Simulation summary

formula; symmetry; functional; remark; result; experiment
Cu; Fm-3m; PBE; -; "elastic constant C44 78.27 GPa; Poisson's ratio (Hill average) 0.338; longitudinal speed of sound in a polycrystal 4.845 km/s; transverse speed of sound in a polycrystal 2.395 km/s; elastic Debye temperature 349.9 K"; C44 75.4 GPa (single crystal, 298 K, adiabatic), Poisson's ratio 0.343 (annealed), longitudinal speed of sound 4700 m/s (mean value), transverse speed of sound 2.25 km/s (torsion wave in bar), Debye temperature 310 K (fcc, X-ray diffraction)
ordered In0.5Ga0.5Se; R3m; PET-MAD-S 1.6+D3(BJ) (machine-learned potential); -; elastic constant C44 10.28 GPa; -
B2NP; R3m; PBEsol; -; elastic constant C44 179.3 GPa; -
InB3Al2N6; P3m1; SevenNet-0 (machine-learned potential); -; "elastic constant C44 71.67 GPa; Poisson's ratio (Hill average) 0.324; longitudinal speed of sound in a polycrystal 8.219 km/s; transverse speed of sound in a polycrystal 4.195 km/s; elastic Debye temperature 673.5 K"; -
Pb3PtS8; R-3m; PET-MAD-S 1.6 (machine-learned potential); -; "elastic constant C44 21.21 GPa; Poisson's ratio (Hill average) 0.263; longitudinal speed of sound in a polycrystal 3.362 km/s; transverse speed of sound in a polycrystal 1.906 km/s; elastic Debye temperature 215.1 K"; -
Fe (iron); Fm-3m; PBEsol; doubtful; "elastic constant C44 267.0 GPa; Poisson's ratio (Hill average) 0.252; longitudinal speed of sound in a polycrystal 7.803 km/s; transverse speed of sound in a polycrystal 4.490 km/s; elastic Debye temperature 692.6 K"; "Fe (Im-3m): longitudinal speed of sound 5950 m/s (293 K), transverse speed of sound 3.23 km/s (293 K, isotropic solid), Debye temperature 453 K (calorimetric, fit to whole heat capacity curve); Fe (α, bcc, Im-3m): Poisson's ratio 0.28"
Ga2BC2; I4/mmm; PET-OMAD-S (machine-learned potential); -; elastic constant C44 5.13 GPa; -
Mo; Im-3m; RPBE; -; elastic constant C44 101.0 GPa; C44 109 GPa (single crystal, 293 K)